Computed values

At the DFT-PBEsol level, a Fe5Pd2Pt5(100) slab (#12) (slab thickness = 6.0 Å) shows an average nearest-neighbour interatomic distance of 2.534 Å, a vertical distance between the film's topmost and bottommost nuclei of 4.792 Å and a smallest interatomic separation of 2.479 Å. At the DFT (r2SCAN) level, a Ta5Ti(001) slab (#11) (slab thickness = 16.0 Å) shows an average nearest-neighbour interatomic distance of 2.743 Å, a vertical distance between the film's topmost and bottommost nuclei of 14.49 Å and a smallest interatomic separation of 2.566 Å. According to DFT (r2SCAN), a GeNiTa(010) slab (#62) (slab thickness = 7.5 Å) has an average nearest-neighbour interatomic distance of 2.407 Å, a vertical distance between the film's topmost and bottommost nuclei of 6.125 Å and a smallest interatomic separation of 2.270 Å. According to DFT-PBEsol, a CdSn4Te5(100) slab (#87) (slab thickness = 14.8 Å) has an average nearest-neighbour interatomic distance of 2.982 Å, a vertical distance between the film's topmost and bottommost nuclei of 13.72 Å and a smallest interatomic separation of 2.899 Å. At the DFT (r2SCAN) level, a Mg2PtSn(110) slab (#123) (slab thickness = 4.4 Å) shows an average nearest-neighbour interatomic distance of 2.730 Å, a vertical distance between the film's topmost and bottommost nuclei of 2.396 Å and a smallest interatomic separation of 2.618 Å. According to DFT (r2SCAN), a CuHfPdSi2(100) slab (#119) (slab thickness = 7.5 Å) has an average nearest-neighbour interatomic distance of 2.386 Å, a vertical distance between the film's topmost and bottommost nuclei of 5.660 Å and a smallest interatomic separation of 2.244 Å. At the r2SCAN+rVV10 level, a sheet of TaMoS2Te2 (Pm) (2 layers) shows an average nearest-neighbour interatomic distance of 2.528 Å, a vertical distance between the top and bottom atoms of 10.60 Å and a mean interlayer spacing ⟨d⟩ of 7.066 Å. According to hybrid DFT (HSE06), an AuC2Li(11-20) slab (#187) (slab thickness = 9.4 Å) has an average nearest-neighbour interatomic distance of 1.671 Å, a vertical distance between the film's topmost and bottommost nuclei of 7.842 Å and a smallest interatomic separation of 1.235 Å. According to DFT (r2SCAN), an Ag2RaSe4Si(001) slab (#23) (slab thickness = 8.4 Å) has an average nearest-neighbour interatomic distance of 2.503 Å, a vertical distance between the film's topmost and bottommost nuclei of 6.936 Å and a smallest interatomic separation of 2.276 Å. At the DFT (r2SCAN) level, an In6YZr5(001) slab (#71) (slab thickness = 6.7 Å) shows an average nearest-neighbour interatomic distance of 3.133 Å, a vertical distance between the film's topmost and bottommost nuclei of 4.730 Å and a smallest interatomic separation of 3.071 Å. At the DFT (r2SCAN) level, an AsSr(100) slab (#71) (slab thickness = 11.4 Å) shows an average nearest-neighbour interatomic distance of 2.780 Å, a vertical distance between the film's topmost and bottommost nuclei of 9.193 Å and a smallest interatomic separation of 2.453 Å. At the rev-vdW-DF2 level, a sheet of SnZnSSe (R3m) (2 layers) shows an average nearest-neighbour interatomic distance of 2.502 Å, a vertical distance between the top and bottom atoms of 12.87 Å and a mean interlayer spacing ⟨d⟩ of 7.979 Å.